First-principles data

trigonal YOF, Re_Y center / HSE06 / nearest-neighbour distance dNN of Re (neighbour: O), charge +4 1.74 Å / off-centre displacement of the Re atom at charge +4 0.28 Å / nearest-neighbour distance dNN of Re (neighbour: O), charge +3 1.74 Å / off-centre displacement of the Re atom at charge +3 0.27 Å / nearest-neighbour distance dNN of Re (neighbour: O), charge +2 1.85 Å / off-centre displacement of the Re atom at charge +2 0.25 Å